Ti₂O₃F₂ in Pbam, #55 was studied in r²SCAN+rVV10, where its magnetic moment equals 0.00 μB/atom.